Calculated properties

Formula & Space group & System & Theory & Remark & Result \\
\hline
B19 MoPt & - & -1.6% (010) biaxial strain & DFT-r2SCAN & - & lowest optical phonon frequency at Γ (imaginary shown as negative) 96.82 cm⁻¹ \\
Ca2GeTe2F2 & P-4m2 & - & PET-MAD-S 1.6 (machine-learned potential) & - & lowest optical phonon frequency at Γ (imaginary shown as negative) 14.99 cm⁻¹ \\
AgMgVSO3 & P1 & - & MACE-MPA-0 (machine-learned potential) & - & lowest optical phonon frequency at Γ (imaginary shown as negative) 37.77 cm⁻¹ \\
La3P2O & Immm & - & DFT-r2SCAN & - & lowest optical phonon frequency at Γ (imaginary shown as negative) -89.85 cm⁻¹ \\
K2S (potassium sulphide) & Pnma & - & r2SCAN+D4 & - & lowest optical phonon frequency at Γ (imaginary shown as negative) 45.18 cm⁻¹; mean electronic dielectric constant ε∞ 3.192; long-wavelength refractive index n∞ averaged over polarisation directions 1.786 \\
K2CuCl & Cmcm & on the lattice of K2CuBr & DFT-r2SCAN & doubtful: a control may not isolate what it is meant to, or may not be quite as described & lowest optical phonon frequency at Γ (imaginary shown as negative) 29.93 cm⁻¹ \\
Al4P3As & P-4m2 & +1% biaxial strain in the (001) plane & DFT-HSE06 & - & lowest optical phonon frequency at Γ (imaginary shown as negative) 103.7 cm⁻¹ \\
TiMnPt2 & I4/mmm & - & DFT-PBEsol & - & lowest optical phonon frequency at Γ (imaginary shown as negative) 104.4 cm⁻¹ \\
ordered Ga0.25Al0.75N & R3m & - & DFT-r2SCAN & - & lowest optical phonon frequency at Γ (imaginary shown as negative) 131.5 cm⁻¹; mean electronic dielectric constant ε∞ 4.515; long-wavelength refractive index n∞ averaged over polarisation directions 2.125; refractive index difference ne − no -0.003 \\
ScGe2GaSe5 & P3m1 & - & r2SCAN+rVV10 & - & lowest optical phonon frequency at Γ (imaginary shown as negative) -28.77 cm⁻¹ \\
Sc2ZrN3 & Immm & uniaxially strained by -0.5% along [010] & DFT-r2SCAN & - & lowest optical phonon frequency at Γ (imaginary shown as negative) 211.6 cm⁻¹ \\
BaCrNiAs2 & I-4m2 & - & SevenNet-l3i5 (machine-learned potential) & - & lowest optical phonon frequency at Γ (imaginary shown as negative) 64.54 cm⁻¹ \\
PoCl & C2/m & +1.5% (001) biaxial strain & HSE06+D3(BJ) & - & lowest optical phonon frequency at Γ (imaginary shown as negative) 33.65 cm⁻¹ \\
Ti2CuAs4 & P-4m2 & - & DFT-PBEsol & - & lowest optical phonon frequency at Γ (imaginary shown as negative) 85.15 cm⁻¹; ab-plane electron-phonon resistivity at 300 K 28.20 μΩ·cm; e-ph resistivity at 300 K (I ∥ c) 86.89 μΩ·cm; electron-phonon mass enhancement parameter λ 0.404; electronic mean free path at T = 300 K 6.489 nm \\
Cu3AlS4 & I-42m & - & DFT-PBEsol & - & lowest optical phonon frequency at Γ (imaginary shown as negative) 93.09 cm⁻¹; ab-plane electron-phonon resistivity at 300 K 34.28 μΩ·cm; e-ph resistivity at 300 K (I ∥ c) 34.67 μΩ·cm; electron-phonon mass enhancement parameter λ 0.412; electronic mean free path at T = 300 K 5.276 nm \\
Ta8Al & I4/mmm & -1% (001) biaxial strain & PET-OMAD-S (machine-learned potential) & - & lowest optical phonon frequency at Γ (imaginary shown as negative) 63.52 cm⁻¹ \\
Mg2PtZn3 & R-3m & - & BLYP & - & lowest optical phonon frequency at Γ (imaginary shown as negative) 64.11 cm⁻¹ \\
Ni3CuSi2 & P6/mmm & - & DFT-PBEsol & - & lowest optical phonon frequency at Γ (imaginary shown as negative) -35.95 cm⁻¹ \\
InAl3PSb3 & R3m & uniaxially strained by -2% along [11-20] & DFT-HSE06 & - & lowest optical phonon frequency at Γ (imaginary shown as negative) 42.39 cm⁻¹ \\
PtNi2Co3 & P4/mmm & at the lattice parameters of PtNi2Al3 & BEEF-vdW & - & lowest optical phonon frequency at Γ (imaginary shown as negative) 78.78 cm⁻¹ \\
CoGaGe & F-43m & - & SevenNet-l3i5 (machine-learned potential) & - & lowest optical phonon frequency at Γ (imaginary shown as negative) 142.9 cm⁻¹ \\
LiAgGa2Te4 & I-4 & uniaxially strained by +2.4% along [110] & PET-OMat-S (machine-learned potential) & - & lowest optical phonon frequency at Γ (imaginary shown as negative) 36.56 cm⁻¹ \\
ordered Ba0.5Ca0.5As & P-6m2 & uniaxially strained by +1% along [1-100] & PET-OMat-S+D3(BJ) (machine-learned potential) & - & lowest optical phonon frequency at Γ (imaginary shown as negative) 82.68 cm⁻¹ \\
Zr2RhP & Amm2 & - & PET-OMat-S (machine-learned potential) & - & lowest optical phonon frequency at Γ (imaginary shown as negative) 123.1 cm⁻¹ \\
BaLu2S4 & Fd-3m & - & r2SCAN+D3(BJ)-ATM & - & lowest optical phonon frequency at Γ (imaginary shown as negative) 55.74 cm⁻¹; mean electronic dielectric constant ε∞ 4.798; long-wavelength refractive index n∞ averaged over polarisation directions 2.191; refractive index difference ne − no 0.000 \\
Cs2SrZnBi2 & P-4m2 & - & DFT-PBEsol & - & lowest optical phonon frequency at Γ (imaginary shown as negative) 19.39 cm⁻¹ \\
stannite Cu2CdSnSe4 & I-42m & -3.6% biaxial strain in the (100) plane, other dimensions held & DFT-PBEsol & - & lowest optical phonon frequency at Γ (imaginary shown as negative) 20.87 cm⁻¹ \\
Ba2SrS3 & Immm & - & DFT-PBEsol & - & lowest optical phonon frequency at Γ (imaginary shown as negative) 78.32 cm⁻¹; mean electronic dielectric constant ε∞ 4.961; long-wavelength refractive index n∞ averaged over polarisation directions 2.227 \\
Mg3ZnSTe3 & R3m & - & DFT-PBEsol & - & lowest optical phonon frequency at Γ (imaginary shown as negative) 54.19 cm⁻¹ \\
Mg2Zn3S3Te2 & R3m & +2% uniaxial strain along [1-100], other dimensions held & PET-OMat-S (machine-learned potential) & - & lowest optical phonon frequency at Γ (imaginary shown as negative) 25.98 cm⁻¹ \\
Ga2Al3O8 & C2/m & ε_biax = +2% in the (010) plane, all other strains zero & DFT-PBEsol & - & lowest optical phonon frequency at Γ (imaginary shown as negative) 155.1 cm⁻¹ \\
Ga3AlBAs5 & R3m & - & PET-MAD-S 1.6 (machine-learned potential) & - & lowest optical phonon frequency at Γ (imaginary shown as negative) 50.65 cm⁻¹ \\